According to PET-OMat-S (machine-learned potential), Y6PdPtZn4 (space group Pmmm) (1 + 1 superlattice) has a Voigt–Reuss–Hill shear modulus of 33.28 GPa, a Young's modulus E in the Hill approximation of 85.95 GPa, a Poisson's ratio (Hill) of 0.291, a polycrystalline longitudinal elastic wave velocity vl of 4.083 km/s, a transverse acoustic velocity vT in polycrystalline form of 2.215 km/s and a Debye temperature from elastic constants of 261.2 K.